Computed values

Calculations on monoclinic CdZn5S3Se3 in Cm (biaxially strained by +3% in the (100) plane, cell otherwise fixed) with PET-OMat-S (machine-learned potential) yield a strain energy of 16.25 meV atom⁻¹ and a ⟨σ∥⟩ (tension positive) of 3.544 GPa. With MS2, we obtain for ZrAl3-type Pd3Tl in I4/mmm (biaxially strained by +1.5% in the (110) plane, cell otherwise fixed) a strain energy of 7.619 meV atom⁻¹ and a ⟨σ∥⟩ (tension positive) of 4.941 GPa.